Simulation summary

1. gallium arsenide (GaAs), Si–vacancy complex (Si<sub>As</sub>–V<sub>Ga</sub>), charge -1, spin 1/2, about Cs symmetry, nucleus: As with 4 Ga at 2.45 to 2.47 Å, 4.0 Å from the atom with the most spin: HSE (remark: this charge is never the stable one) quadrupole coupling eQVzz/h of ⁷⁵As 15.1 MHz, field-gradient asymmetry η 0.05, net spin on the atom (in its Voronoi cell) 0.039 electrons, net s spin on the atom (in its PAW sphere) 0.002 electrons, net p spin on the atom (in its PAW sphere) 0.021 electrons